At the r²SCAN level, RhAsP [P2_1] shows an average Bader charge of Rh of -0.06 e, an average Bader charge of As of 0.11 e and an average Bader charge of P of -0.05 e.
At the r²SCAN level, Zn2Ga8Al3 [Cmmm] shows an average Bader charge of Zn of -0.06 e, an average Bader charge of Ga of -0.25 e and an average Bader charge of Al of 0.72 e.
According to r²SCAN, Mo12Ga2AlSi [Pmmm] has an average Bader charge of Mo of 0.00 e, an average Bader charge of Ga of -0.29 e, an average Bader charge of Al of 1.16 e and an average Bader charge of Si of -0.64 e.
At the r2SCAN+rVV10 level, PbC10N2H8Br2 [C2/m] shows an average Bader charge of N of -1.34 e, an average Bader charge of H of 0.09 e, an average Bader charge of Pb of 1.24 e, an average Bader charge of C of 0.20 e and an average Bader charge of Br of -0.65 e.
According to r²SCAN, Ca8In [I4/mmm] has an average Bader charge of Ca of 0.36 e and an average Bader charge of In of -2.91 e.
At the r2SCAN+rVV10 level, Cs2Cu2ThSe4 [C2/m] shows an average Bader charge of Cs of 0.77 e, an average Bader charge of Cu of 0.35 e, an average Bader charge of Th of 2.19 e and an average Bader charge of Se of -1.11 e.
At the r²SCAN level, Sc3CrB7 [Cmcm] shows an average Bader charge of Sc of 1.61 e, an average Bader charge of Cr of 0.89 e and an average Bader charge of B of -0.82 e.
At the r²SCAN level, AlTc3O12 [R3c] shows an average Bader charge of Al of 2.62 e, an average Bader charge of Tc of 2.64 e and an average Bader charge of O of -0.88 e.
According to r²SCAN, TiNiRuRh [Pmmm] has an average Bader charge of Ti of 1.50 e, an average Bader charge of Ni of -0.25 e, an average Bader charge of Ru of -0.52 e and an average Bader charge of Rh of -0.73 e.
At the r²SCAN level, Y2Au2Sn [P4/mbm] shows an average Bader charge of Y of 1.77 e, an average Bader charge of Au of -1.52 e and an average Bader charge of Sn of -0.49 e.
At the r²SCAN level, LaPd6In [P4/mmm] shows an average Bader charge of La of 1.46 e, an average Bader charge of Pd of -0.38 e and an average Bader charge of In of 0.84 e.
At the r²SCAN level, AcRhSbO [P4/nmm] shows an average Bader charge of Ac of 2.12 e, an average Bader charge of Rh of -0.54 e, an average Bader charge of Sb of -0.13 e and an average Bader charge of O of -1.45 e.